Calculated properties

r2SCAN meta-GGA gives ZnSc12N13 [I4/m] (element: Sc) an average screening contribution to the Sc 2p3/2 shift of 1.50 eV. r2SCAN meta-GGA gives ZnSc9N10 [R3m] (element: Sc) an average screening contribution to the Sc 2p3/2 shift of 1.53 eV. r2SCAN meta-GGA predicts that ZnSc4N3 [P63/mmc] has an average screening contribution to the Sc 2p3/2 shift of 0.71 eV.